Simulation summary

Within DFT-r2SCAN, an O atom (bonded to 3 In and 1 Zn; 3.14 Å from the defect) at interstitial H (charge -1; as a hydroxyl; nearest metals Zn at 2.4 Å, Zn at 2.5 Å, Zn at 2.7 Å, In at 3.2 Å and Ga at 3.3 Å) in a-InGaZnO4 (low density, 5.53 g/cc) (remark: such values missed their lab check; a learned potential made the glass; it may ionize in a larger cell; metals trap two of the electrons, and in HSE06 such forms are almost never as stable as charge +1; includes a lasting rearrangement of the glass) is found to have a quadrupole coupling C_Q of ¹⁷O of -2.95 MHz and a field-gradient asymmetry η of 0.63.

F(i)–v(Si) in 4H-silicon carbide (P63mc) (4H polytype, charge -1, spin 1, on the hexagonal site of Si, about Cs symmetry, nucleus: Si with 4 C at 1.81 to 1.91 Å, 1.81 Å from the atom with the most spin, mean of 2 alike) was studied in DFT-HSE06 (remark: the isotropic part lacks core polarization), where its principal ²⁹Si hyperfine value (smallest in size) equals 11.8 MHz, its principal ²⁹Si hyperfine value (middle in size) equals 12.4 MHz and its principal ²⁹Si hyperfine value (largest in size) equals 12.8 MHz.

The band of the symmetric C-H stretch of CH3 bonded to Si (2 modes per cell) at the reacting site after the step O-H* + SiMe3Cl → O-SiMe2Cl* + CH4 on amorphous SiO2 with 4.1 OH/nm² (1.5 nm² surface cell) was studied in DFT-PBEsol (remark: such values missed their lab check in r2SCAN+rVV10; one small patch, and a learned potential made the glass; the product may have lower forms), where its harmonic wavenumber (intensity-weighted mean) equals 2957 cm-1.

heavily germanium-doped 3C-SiC (F-43m) with 0.926% carbon-site substitution (4.5×10²⁰ cm⁻³) (periodic dopants in the neutral charge state, lattice vectors of the r2SCAN-relaxed undoped host, spin-orbit effects omitted) was studied in DFT-r2SCAN (remark: not checked against measurements; the valence band edge is ill-defined), where its shift on doping of the lowest level into which the valence band edge splits equals -0.114 eV, its spectral weight of the lowest level into which the valence band edge splits equals 64 %, its shift on doping of the second-lowest level into which the valence band edge splits equals 0.305 eV and its spectral weight of the second-lowest level into which the valence band edge splits equals 33 %.